a-InGaZnO (In:Ga:Zn = 1:3:6), Zn atom (neighbours O at 1.83, 1.85 and 1.91 Å; nearest metal Zn at 3.07 Å; 2.56 Å from the defect) at an O vacancy (charge +2; the missing O was bonded to 1 Ga and 3 Zn; nearest metals Zn at 2.2 Å, Ga at 2.5 Å, Zn at 2.6 Å, Zn at 2.7 Å and Zn at 3.4 Å) by HSE06 ΔSCF on r²SCAN geometries (remark: not checked against measurements; a learned potential made the glass; without the cell's charged background, about 0.2 eV higher per unit of positive charge) → core-electron binding energy shift ΔCEBE of Zn 2p from the Zn mean in the defect-free film 0.70 eV
interstitial H near SiO$_{2}$-covered polar faces of GaN, SiO$_{2}$/GaN(000$\bar{1}$) (N face) interface 2, 4.8 Å into the GaN, 1 N bonded at q = +1, 3 Ga bonded at q = -1 by DFT (r2SCAN) (remark: one site in one model; the same calculation in HSE06 missed its lab check) → effective correlation energy U_eff at charge state 0 -1.78 eV
bare TiN(100) slab, reaction C6H18NSi2* + H2 → SiMe3(NHSiMe3) + H* at a full inhibitor layer of hexamethyldisilazane (bound by SiMe3(NHSiMe3) → Si2C6H18N* + ½ H2; 1.7 per nm²), lateral cell area 1.78 nm², under 10 Pa of gas by transition-state theory on optB88-vdW//r²SCAN+rVV10 (remark: r2SCAN+rVV10 missed its lab check on layers' densities and losses) → k$_{B}$ T² d ln k/dT for the reaction from the adsorbed state at 250 °C 0.50 eV, log10 of the forward rate constant from the adsorbed state (s⁻¹) at 250 °C 4.6, log10 of the rate constant of the reverse reaction in s⁻¹ at 250 °C 8.4, Arrhenius activation energy for product desorption into the gas phase at 250 °C 1.57 eV, log10 of the first-order rate constant for desorption of the gaseous product in s⁻¹ at 250 °C 5.5, log10 of the reaction probability at 250 °C -9.7
gaseous MoOClBr, name: bromochlorooxomolybdenum by PBE0-D3(BJ)//ωB97X-D3(BJ) (remark: the singlet is spin-contaminated, so the true gap is probably about twice this) → singlet energy relative to the triplet (without ZPE) 0.29 eV
Mg$_{2}$Rh [I4/mmm] by r²SCAN with spin–orbit coupling (remark: not checked against measurements) → (ħω_p,a)² 25.4 eV², ħ²ω_p² (Drude, E ∥ c) 40.8 eV²
α-In$_{2}$Se$_{3}$-structured Ga$_{2}$S$_{3}$ single layer, ε$_{biaxial}$ = -4%, optimised from a polar initial guess, 4-coordinated metal side down and 6-coordinated side up by r²SCAN+rVV10 (remark: not checked against measurements) → calculated band-gap energy 2.0 eV
reaction Co(PF3)* → Co* + PF3* on Co/Si-terminated CoSi(100) precovered with 15.4 Si per nm², 1.17 nm² of surface per periodic cell by harmonic transition-state theory on r²SCAN+rVV10//rev-vdW-DF2 (remark: the same calculation in rev-vdW-DF2 missed its lab check on clean surfaces' barriers; the surface itself rearranges; the layer rearranges into a higher form than its reference, and a lower one may exist; the barrier may be too high, as the path starts above the reactants' lowest state; the slab's lower magnetic state isn't used) → log10 of the forward rate coefficient in s⁻¹ at 200 °C 2.0, log10 of the forward rate coefficient in s⁻¹ at 300 °C 4.0, log10 of the forward rate coefficient in s⁻¹ at 400 °C 5.4, log10 of the reverse reaction rate per site in s⁻¹ at unit coverages and 300 °C 9.4
the gas-phase ion-pair formation e⁻ + RuO3F2 → RuO3F⁺ + F⁻ + e⁻ by r²SCAN-D4//ωB97X-D3(BJ) (remark: not checked against measurements; the double hybrid and the other functionals disagree) → 0 K thermochemical threshold energy 9.08 eV